Simulation summary

| Compound | Space group | System | Functional | Remark | Result |
|---|---|---|---|---|---|
| ordered Sn₀.₅Ge₀.₂₅Si₀.₂₅ | Pmm2, #25 | - | DFT (PBEsol) | - | unit cell dimension a 4.229 Å; unit cell dimension b 4.284 Å; length of lattice vector c 6.090 Å |
| Pb₃Si₂C₃ | - | As dopant on a Pb site (next to 1 C) in a sheet, 8.33% As | DFT (PBE) | - | DOS within ~0.4 eV of E_F 0.209 states/eV per atom |
| SnCdS₂ | R3m, #160 | 2D slab, 3 layers | PBE+D3 | doubtful | vacuum work function 4.3 eV |
| Ge₄Si₃C | P3m1, #156 | Mn dopant on a Si site (site 1 of 3), 16.7% Mn | DFT (PBEsol) | - | unit cell dimension a 3.654 Å; length of lattice vector c 12.92 Å; average nearest-neighbor distance at the 4-coordinate dopant site 2.454 Å; relative change in mean atomic volume -1.251 % |
| NiSnSb2 | R3m | (11-20) surface, 8.4 Å film | DFT (PBE) | - | vacuum work function 4.2 eV |
| Mo₃TiC₂N₂ | P-3m1, #164 | (11-20) surface, 5.7 Å film | DFT (r2SCAN) | - | E_surf 3.0 J m-2 |
| ordered Zn₀.₂₅Cd₀.₇₅O | P-43m, #215 | - | AM05 | - | highest zone-center phonon frequency of the computed cell 516.0 cm⁻¹; mixing energy relative to ZnO and CdO in the F-43m structure 14.92 meV atom⁻¹ |
| Ga5PAs4 | R3m | - | DFT (PBE) | - | compression modulus 64 GPa |
| MoNbS₂Se₂ | P-6m2, #187 | neutral S monovacancy, 24-atom cell, from the pure elements | r²SCAN+D3(BJ) | - | ΔE_f 2.7 eV |
| CsGaRe2O6 | P4/mmm | N substituting for O (4-fold site), 16.7% N | WC | doubtful | spin polarization P close to the Fermi level -14.98 %; total magnetization of the cell 0.539 μB |
| ThCl4 | I41/amd | (110) surface, 11.9 Å film | HSE03 | - | CBM depth below vacuum 3.9 eV |
| Bi2TaNbO8 | Pm | - | SevenNet-0 (machine-learned potential) | - | average volume per atom 15 A^3/atom |
| ordered GaP₀.₂₅As₀.₇₅ | Amm2, #38 | neutral As monovacancy (site 1 of 2), under -1.5% of biaxial strain in the (001) plane, 48-atom cell, from the pure elements | MS2 | doubtful: it includes the strain energy of another functional's geometry | ΔE_f 3.0 eV |
| O3-CoNaO₂ | R-3m, #166 | neutral O monovacancy, 28-atom cell, from the pure elements | DFT (r2SCAN) | doubtful: it includes the strain energy of another functional's geometry | ΔE_f 4.4 eV |
| Sr₃AsBr₃ | Pm-3m, #221 | - | DFT-LDA | - | compression modulus 37 GPa |
| Al₂GaIn₃As₆ | Pm, #6 | - | revPBE+D3(BJ) | doubtful: it includes the strain energy of another functional's geometry | formation energy per atom -0.2 eV atom⁻¹ |